Substitutional Sb on the B site in c-BN (q = +1, spin S = 1/2) was studied in DFT (r2SCAN), where its off-centre shift of antimony relative to the lattice site equals 0.16 Å.
Substitutional Sb on the Mg site in cubic MgO (No. 225) (charge state +3) was studied in DFT (r2SCAN), where its off-centre shift of antimony relative to the lattice site equals 0.00 Å.
Within DFT (r2SCAN), substitutional Sb on the Sn site in tetragonal rutile SnO2 (charge state +1) is found to have an off-centre shift of antimony relative to the lattice site of 0.00 Å.
Substitutional Sb on the B site in cubic BAs (No. 216) (charge state +2) was studied in DFT (r2SCAN), where its off-centre shift of antimony relative to the lattice site equals 0.01 Å.
Substitutional Sb on the In site in zinc-blende InAs (charge state +2) was studied in DFT (r2SCAN), where its off-centre shift of antimony relative to the lattice site equals 0.00 Å.
Sb on Ga's site in zinc-blende GaAs (F-43m) (charge +1, 1 unpaired electron) was studied in DFT (r2SCAN), where its off-centre shift of antimony relative to the lattice site equals 0.02 Å.
Within DFT (r2SCAN), substitutional Sb on the Ga site in hexagonal GaN (charge state +2) is found to have an off-centre shift of antimony relative to the lattice site of 0.02 Å.